Computed values

[crystal optics for second-harmonic generation (r2SCAN+rVV10's bands, shifted to HSE06's gap)] Ga(NH3)F3 (Aem2): birefringence at 1064 nm = 0.007